Formula, System, Functional, Remark, Ta 4f7/2 binding energy shift relative to the substrate peak [eV], Initial-state contribution to the Ta 4f7/2 core-level shift relative to the substrate peak [eV], Final-state contribution to the Ta 4f7/2 core-level shift relative to the substrate peak [eV]
"bare θ-TaN(0001), ending in Ta", "surface Ta atom (bonded to 3 N, and to 2 O and C of the adsorbate; 0.1 Å above the adsorbate-free surface's top heavy atom) beside reacted HCOOH (split into CH2O (on Ta) and O (on Ta)), coverage 1.12 per nm²", r²SCAN ΔSCF on r²SCAN+rVV10 geometries, "its lab check passed, but had no case like this; the surface is metastable, as it has a lower form; other products may be lower", -0.23, 0.07, -0.30